Relaxed structures from a DFT study of As on Al's site at the Al core of the 30° Shockley partial in AlAs (F-43m)

They can include metastable forms and reference structures, such as a clean host or a free molecule. Learned potentials proposed many of the starting structures, and made any amorphous part.

The defect in the perfect supercell (Al287As289, charge -2), relaxed in r2SCAN:
576
Lattice="20.8685 -19.675 0 20.8685 19.675 0 0 0 16.0646" pbc="T T T"
Al 20.863 -19.673 0
As 20.868 -17.212 0
Al 23.185 -16.393 0
As 16.23 -13.933 0
As 23.186 -13.934 0.001
Al 18.549 -13.115 0
Al 25.506 -13.112 -0.002
As 11.593 -10.653 0
As 18.549 -10.655 0
As 25.511 -10.654 0
Al 13.911 -9.835 0
Al 20.87 -9.837 0
As 13.912 -7.376 0
As 20.866 -7.378 0
As 27.789 -7.374 0.025
Al 9.274 -6.554 0
Al 16.231 -6.557 0
Al 23.187 -6.559 -0.001
Al 30.101 -6.529 0.018
As 9.275 -4.096 0
As 16.232 -4.098 0
As 23.19 -4.098 0
As 30.166 -4.074 0.004
Al 4.633 -3.277 0
Al 11.593 -3.275 0
Al 18.553 -3.279 0
Al 25.515 -3.282 -0.001
As 4.636 -0.819 0
As 11.594 -0.818 0.001
As 18.552 -0.822 0
As 25.51 -0.819 -0.001
As 32.456 -0.812 0.007
As 39.419 -0.813 -0.001
Al 6.954 0.002 0.001
Al 13.913 0.005 -0.001
Al 20.872 0.001 -0.001
As 6.955 2.458 0.001
As 13.913 2.46 -0.001
As 20.869 2.46 -0.001
As 27.826 2.462 -0.001
As 34.779 2.465 0.001
Al 9.274 3.283 -0.001
Al 16.233 3.279 0.002
Al 23.188 3.281 -0.001
Al 30.145 3.283 -0.001
Al 37.096 3.28 -0.001
As 16.232 5.728 0.004
As 23.186 5.741 -0.001
As 30.142 5.745 0
Al 11.591 6.566 0.009
Al 18.543 6.565 -0.001
Al 25.504 6.561 -0.001
Al 32.461 6.561 0
As 11.59 9.009 0.01
As 18.549 9.022 0.003
As 25.505 9.021 -0.001
Al 20.862 9.842 0.002
Al 27.822 9.842 0
As 20.874 12.301 0
As 27.826 12.301 0
Al 16.268 13.144 0.02
Al 23.185 13.119 -0.001
As 23.186 15.579 0
As 14.048 12.244 0.208
Al 19.704 -16.397 2.008
As 19.707 -13.936 2.009
As 26.668 -13.931 2.007
Al 15.07 -13.115 2.008
Al 22.026 -13.116 2.008
As 15.07 -10.655 2.008
As 22.027 -10.657 2.009
As 28.984 -10.649 2.005
Al 10.433 -9.834 2.008
Al 17.39 -9.837 2.008
Al 24.349 -9.837 2.006
As 10.435 -7.374 2.007
As 17.388 -7.377 2.008
As 24.323 -7.378 2.018
As 31.304 -7.37 2
Al 12.753 -6.555 2.007
Al 19.709 -6.559 2.008
Al 26.641 -6.558 2.019
Al 33.626 -6.531 2.029
As 5.797 -4.095 2.008
As 12.754 -4.096 2.008
As 19.711 -4.1 2.007
As 26.669 -4.095 2.01
As 33.605 -4.075 1.987
Al 8.114 -3.275 2.008
Al 15.073 -3.276 2.008
Al 22.032 -3.28 2.007
Al 28.998 -3.274 1.998
Al 35.931 -3.293 1.995
As 1.16 -0.816 2.008
As 8.116 -0.818 2.009
As 15.073 -0.819 2.007
As 22.03 -0.819 2.007
As 28.982 -0.811 2.012
As 35.934 -0.822 2.002
Al 3.476 0.004 2.008
Al 10.435 0.004 2.009
Al 17.394 -0.001 2.008
Al 24.351 0 2.006
Al 31.305 0.006 2.004
Al 38.249 -0.005 2.005
As 3.479 2.463 2.008
As 10.436 2.459 2.009
As 17.394 2.454 2.009
As 24.348 2.461 2.007
As 31.299 2.471 2.012
As 38.256 2.46 2.008
Al 5.798 3.286 2.007
Al 12.757 3.282 2.01
Al 19.709 3.282 2.008
Al 26.667 3.281 2.007
Al 33.619 3.28 2.007
As 12.759 5.731 2.01
As 19.709 5.74 2.007
As 26.665 5.742 2.007
As 33.62 5.743 2.009
Al 15.083 6.546 2.024
Al 8.123 6.569 2.003
Al 22.025 6.561 2.007
Al 28.983 6.563 2.007
As 15.067 8.984 1.996
As 22.029 9.02 2.008
As 28.983 9.023 2.007
Al 10.44 9.842 2.003
Al 17.369 9.837 2.008
Al 24.344 9.841 2.008
As 17.427 12.299 2.02
As 24.35 12.3 2.007
Al 19.728 13.116 2.022
Al 26.665 13.121 2.007
As 19.708 15.579 2.004
Al 22.02 16.398 2.007
As 20.867 -17.215 4.016
Al 23.185 -16.394 4.016
As 16.228 -13.936 4.016
As 23.188 -13.934 4.016
Al 18.547 -13.117 4.016
Al 25.509 -13.112 4.015
As 11.592 -10.653 4.016
As 18.547 -10.657 4.016
As 25.506 -10.653 4.017
Al 13.911 -9.836 4.016
Al 20.867 -9.838 4.016
Al 27.83 -9.831 4.013
As 13.91 -7.376 4.016
As 20.858 -7.378 4.02
As 27.822 -7.372 4.016
Al 9.277 -6.554 4.015
Al 16.229 -6.557 4.015
Al 23.177 -6.557 4.022
Al 30.151 -6.557 4.008
As 9.276 -4.095 4.016
As 16.232 -4.099 4.015
As 23.188 -4.097 4.017
As 30.144 -4.094 4.014
As 37.095 -4.099 4.013
Al 4.635 -3.275 4.016
Al 11.594 -3.275 4.017
Al 18.553 -3.282 4.015
Al 25.512 -3.277 4.014
Al 32.468 -3.276 4.003
As 4.638 -0.815 4.017
As 11.595 -0.818 4.017
As 18.553 -0.825 4.014
As 25.505 -0.816 4.017
As 32.457 -0.812 4.017
As 39.414 -0.82 4.014
Al 6.956 0.007 4.016
Al 13.915 0.002 4.018
Al 20.871 0.001 4.015
Al 27.827 0.003 4.016
Al 34.779 -0.005 4.011
Al 41.731 -0.001 4.015
As 6.958 2.465 4.016
As 13.915 2.456 4.018
As 20.871 2.459 4.015
As 27.823 2.465 4.017
As 34.778 2.46 4.016
Al 9.278 3.288 4.015
Al 16.238 3.271 4.022
Al 23.189 3.281 4.015
Al 30.142 3.287 4.017
Al 37.095 3.277 4.015
As 9.278 5.745 4.015
As 16.241 5.72 4.027
As 23.188 5.74 4.014
As 30.14 5.748 4.017
Al 11.601 6.569 4.012
Al 18.55 6.561 4.018
Al 25.505 6.562 4.015
Al 32.46 6.561 4.016
As 11.599 9.025 4.015
As 18.549 9.019 4.014
As 25.507 9.021 4.015
Al 13.926 9.837 3.998
Al 20.865 9.838 4.017
Al 27.823 9.843 4.015
As 13.909 12.299 4.028
As 20.888 12.297 4.027
As 27.829 12.302 4.014
Al 16.228 13.113 4.009
Al 23.197 13.119 4.021
As 23.188 15.58 4.016
Al 18.542 16.391 4.013
Al 19.705 -16.397 6.024
As 19.708 -13.936 6.024
As 26.668 -13.931 6.024
Al 15.069 -13.117 6.024
Al 22.028 -13.116 6.024
As 15.069 -10.656 6.024
As 22.026 -10.656 6.024
As 28.988 -10.65 6.024
Al 10.433 -9.833 6.024
Al 17.388 -9.838 6.024
Al 24.348 -9.835 6.024
As 10.435 -7.374 6.024
As 17.382 -7.378 6.024
As 24.344 -7.375 6.024
As 31.3 -7.37 6.024
Al 12.753 -6.556 6.024
Al 19.7 -6.559 6.024
Al 26.67 -6.556 6.024
Al 33.629 -6.561 6.024
As 5.799 -4.093 6.024
As 12.754 -4.098 6.024
As 19.709 -4.1 6.024
As 26.666 -4.095 6.024
As 33.613 -4.095 6.024
Al 8.116 -3.273 6.024
Al 15.074 -3.279 6.024
Al 22.03 -3.277 6.024
Al 28.992 -3.281 6.024
Al 35.934 -3.287 6.024
As 1.158 -0.818 6.024
As 8.117 -0.814 6.024
As 15.075 -0.823 6.024
As 22.028 -0.818 6.024
As 28.983 -0.817 6.024
As 35.935 -0.821 6.024
Al 3.475 0.003 6.024
Al 10.437 0.008 6.024
Al 17.397 -0.009 6.024
Al 24.348 0.003 6.024
Al 31.303 0.003 6.024
Al 38.252 -0.006 6.024
As 17.399 2.443 6.024
As 3.478 2.463 6.024
As 10.437 2.464 6.024
As 24.346 2.463 6.024
As 31.298 2.467 6.024
As 38.256 2.459 6.024
Al 5.798 3.286 6.024
Al 12.757 3.287 6.024
Al 19.712 3.279 6.024
Al 26.665 3.284 6.024
Al 33.619 3.278 6.024
As 12.756 5.743 6.024
As 19.714 5.737 6.024
As 26.664 5.744 6.024
As 33.618 5.741 6.024
Al 8.122 6.568 6.024
Al 15.078 6.563 6.024
Al 22.029 6.559 6.024
Al 28.981 6.566 6.024
As 15.07 9.02 6.024
As 22.031 9.018 6.024
As 28.983 9.026 6.024
Al 10.446 9.846 6.024
Al 17.388 9.837 6.024
Al 24.346 9.84 6.024
As 17.391 12.298 6.024
As 24.363 12.299 6.024
Al 19.707 13.115 6.024
Al 26.674 13.122 6.024
As 19.707 15.577 6.024
Al 22.023 16.395 6.024
As 20.867 -17.215 8.032
Al 23.185 -16.394 8.033
As 16.228 -13.936 8.032
As 23.188 -13.934 8.033
Al 18.547 -13.117 8.032
Al 25.509 -13.112 8.034
As 11.592 -10.653 8.032
As 18.547 -10.657 8.032
As 25.506 -10.653 8.032
Al 13.911 -9.836 8.033
Al 20.867 -9.838 8.033
Al 27.83 -9.831 8.036
As 13.91 -7.376 8.033
As 20.858 -7.378 8.029
As 27.822 -7.372 8.032
Al 9.276 -6.554 8.033
Al 16.229 -6.557 8.034
Al 23.177 -6.557 8.026
Al 30.151 -6.557 8.04
As 9.276 -4.095 8.032
As 16.232 -4.099 8.033
As 23.188 -4.097 8.031
As 30.144 -4.094 8.034
As 37.095 -4.099 8.035
Al 4.635 -3.275 8.032
Al 11.594 -3.275 8.032
Al 18.553 -3.282 8.034
Al 25.512 -3.277 8.034
Al 32.468 -3.276 8.045
As 4.638 -0.815 8.032
As 11.595 -0.818 8.032
As 18.553 -0.825 8.034
As 25.505 -0.816 8.031
As 32.457 -0.811 8.031
As 39.414 -0.82 8.034
Al 6.956 0.007 8.032
Al 13.915 0.002 8.031
Al 20.871 0.001 8.034
Al 27.827 0.003 8.032
Al 34.779 -0.005 8.037
Al 41.731 -0.001 8.033
As 6.958 2.465 8.033
As 13.915 2.456 8.031
As 20.871 2.459 8.034
As 27.823 2.465 8.031
As 34.778 2.46 8.032
Al 9.278 3.288 8.034
Al 16.238 3.271 8.027
Al 23.189 3.281 8.033
Al 30.141 3.287 8.031
Al 37.095 3.277 8.033
As 9.278 5.745 8.034
As 16.241 5.72 8.022
As 23.188 5.74 8.034
As 30.14 5.748 8.031
Al 11.601 6.569 8.037
Al 18.55 6.561 8.03
Al 25.505 6.561 8.033
Al 32.46 6.561 8.032
As 11.599 9.025 8.033
As 18.549 9.019 8.035
As 25.507 9.021 8.033
Al 20.865 9.838 8.031
Al 27.823 9.843 8.033
As 13.909 12.299 8.02
As 20.889 12.297 8.021
As 27.829 12.302 8.034
Al 16.228 13.112 8.039
Al 23.197 13.119 8.027
As 23.188 15.58 8.033
Al 18.542 16.391 8.035
Al 13.926 9.837 8.05
Al 19.704 -16.397 10.041
As 19.707 -13.936 10.04
As 26.668 -13.931 10.041
Al 15.07 -13.115 10.04
Al 22.026 -13.116 10.041
As 15.07 -10.655 10.04
As 22.027 -10.657 10.04
As 28.984 -10.649 10.044
Al 10.433 -9.834 10.041
Al 17.39 -9.837 10.041
Al 24.349 -9.837 10.043
As 10.435 -7.374 10.041
As 17.388 -7.377 10.041
As 24.323 -7.378 10.031
As 31.304 -7.369 10.048
Al 12.753 -6.555 10.041
Al 19.709 -6.559 10.041
Al 26.641 -6.558 10.03
Al 33.626 -6.53 10.019
As 5.797 -4.095 10.04
As 12.754 -4.096 10.041
As 19.711 -4.101 10.041
As 26.669 -4.095 10.038
Al 8.114 -3.275 10.04
Al 15.073 -3.276 10.041
Al 22.032 -3.28 10.041
As 1.16 -0.816 10.04
As 8.116 -0.818 10.04
As 15.073 -0.819 10.041
As 22.03 -0.819 10.041
As 28.982 -0.811 10.036
As 35.934 -0.822 10.045
Al 3.476 0.004 10.04
Al 10.435 0.004 10.04
Al 17.394 -0.001 10.041
Al 24.351 0 10.042
Al 31.305 0.007 10.044
Al 38.249 -0.005 10.043
As 3.479 2.463 10.04
As 10.436 2.459 10.04
As 17.394 2.454 10.04
As 24.348 2.461 10.041
As 31.298 2.471 10.036
As 38.256 2.46 10.041
Al 5.798 3.286 10.041
Al 12.757 3.282 10.039
Al 19.71 3.282 10.041
Al 26.667 3.281 10.041
Al 33.619 3.28 10.041
As 12.759 5.731 10.039
As 19.709 5.74 10.041
As 26.665 5.742 10.041
As 33.62 5.743 10.039
Al 15.083 6.547 10.025
Al 8.123 6.569 10.046
Al 22.025 6.561 10.041
Al 28.983 6.563 10.041
As 22.029 9.02 10.04
As 28.983 9.023 10.041
Al 10.44 9.842 10.045
Al 17.369 9.837 10.041
Al 24.344 9.841 10.04
As 17.427 12.299 10.028
As 24.35 12.3 10.041
Al 19.728 13.116 10.026
Al 26.665 13.121 10.041
As 19.708 15.579 10.044
Al 22.02 16.397 10.041
As 33.605 -4.075 10.061
Al 28.998 -3.274 10.05
Al 35.931 -3.293 10.053
As 15.067 8.985 10.054
As 14.049 12.245 11.839
Al 20.864 -19.673 12.049
As 20.868 -17.212 12.048
Al 23.185 -16.393 12.049
As 16.23 -13.933 12.048
As 23.186 -13.934 12.048
Al 18.549 -13.115 12.048
Al 25.506 -13.112 12.05
As 11.593 -10.653 12.048
As 18.549 -10.655 12.048
As 25.511 -10.654 12.049
Al 13.911 -9.835 12.049
Al 20.87 -9.837 12.049
As 13.912 -7.376 12.049
As 20.866 -7.378 12.049
As 27.789 -7.374 12.024
Al 9.274 -6.554 12.049
Al 16.231 -6.556 12.049
Al 23.187 -6.559 12.05
Al 30.102 -6.529 12.031
As 9.275 -4.095 12.048
As 16.232 -4.098 12.049
As 23.19 -4.098 12.048
As 30.166 -4.074 12.044
Al 4.633 -3.277 12.048
Al 11.594 -3.275 12.048
Al 18.553 -3.279 12.049
Al 25.515 -3.282 12.049
As 4.636 -0.819 12.048
As 11.594 -0.818 12.048
As 18.552 -0.822 12.049
As 25.51 -0.819 12.049
As 32.456 -0.812 12.041
As 39.42 -0.813 12.049
Al 6.954 0.002 12.048
Al 13.913 0.005 12.05
Al 20.872 0.001 12.049
As 6.955 2.458 12.048
As 20.869 2.46 12.049
As 27.826 2.462 12.049
As 34.779 2.465 12.047
Al 9.274 3.283 12.049
Al 16.233 3.279 12.047
Al 23.188 3.281 12.049
Al 30.145 3.282 12.049
Al 37.096 3.28 12.05
As 16.232 5.728 12.044
As 23.186 5.741 12.049
As 30.142 5.745 12.048
Al 11.591 6.566 12.04
Al 18.543 6.565 12.049
Al 25.504 6.561 12.049
Al 32.461 6.561 12.048
As 11.589 9.009 12.038
As 18.549 9.022 12.046
As 25.505 9.021 12.049
Al 20.862 9.842 12.046
Al 27.822 9.842 12.049
As 20.873 12.301 12.048
As 27.826 12.301 12.049
Al 16.268 13.145 12.028
Al 23.185 13.119 12.049
As 23.186 15.579 12.048
Al 27.84 -9.835 12.069
As 37.09 -4.076 12.071
Al 27.833 -0.002 12.052
Al 34.773 -0.002 12.059
As 13.913 2.46 12.05
As 9.272 5.732 12.052
Al 13.898 9.859 12.079
Al 18.531 16.399 12.053
Al 32.522 -3.284 12.151
Al 19.708 -16.39 14.057
As 26.652 -13.951 14.057
As 19.71 -13.93 14.056
Al 15.07 -13.115 14.056
Al 22.029 -13.113 14.057
As 15.071 -10.654 14.056
As 22.029 -10.654 14.057
As 29.004 -10.686 14.057
Al 10.433 -9.834 14.056
Al 17.39 -9.836 14.056
Al 24.352 -9.836 14.057
As 33.612 -7.466 14.056
As 10.434 -7.374 14.056
As 17.389 -7.377 14.056
As 24.346 -7.376 14.057
As 31.021 -7.426 14.057
Al 12.752 -6.555 14.057
Al 19.709 -6.559 14.057
Al 26.674 -6.56 14.057
As 33.62 -4.263 14.055
As 5.797 -4.095 14.056
As 12.753 -4.096 14.057
As 19.711 -4.099 14.057
As 26.671 -4.098 14.056
Al 8.114 -3.274 14.057
Al 15.073 -3.277 14.057
Al 22.033 -3.279 14.056
Al 29.002 -3.29 14.056
Al 35.818 -3.286 14.056
As 1.156 -0.821 14.056
As 8.116 -0.817 14.057
As 15.073 -0.82 14.057
As 22.03 -0.819 14.056
As 28.991 -0.82 14.056
As 35.948 -0.814 14.056
Al 3.471 -0.003 14.057
Al 10.436 0.006 14.057
Al 17.394 0 14.057
Al 24.352 -0.001 14.056
Al 31.316 0 14.056
Al 38.251 0.005 14.056
As 3.472 2.454 14.057
As 10.437 2.461 14.057
As 17.392 2.455 14.057
As 24.348 2.461 14.056
As 31.301 2.466 14.056
As 38.262 2.469 14.056
Al 5.79 3.273 14.057
Al 12.754 3.294 14.057
Al 19.708 3.283 14.056
Al 26.668 3.281 14.056
Al 33.62 3.28 14.056
As 12.754 5.747 14.057
As 19.707 5.741 14.056
As 26.665 5.742 14.056
As 33.62 5.744 14.056
Al 8.099 6.551 14.057
Al 15.083 6.562 14.056
Al 22.023 6.563 14.056
Al 28.983 6.562 14.056
As 15.085 9.005 14.057
As 22.025 9.022 14.056
As 28.983 9.023 14.056
Al 17.385 9.839 14.056
Al 24.342 9.841 14.056
Al 10.479 9.87 14.057
As 17.391 12.302 14.056
As 24.35 12.3 14.056
Al 19.701 13.116 14.056
Al 26.665 13.121 14.056
As 19.705 15.578 14.056
Al 22.018 16.394 14.056
Al 27.84 -9.836 16.045
As 37.089 -4.076 16.041
Al 32.522 -3.285 15.96
Al 13.898 9.858 16.034
Al 27.833 -0.002 16.061
Al 34.773 -0.002 16.053
As 9.272 5.732 16.062
Al 18.531 16.399 16.06
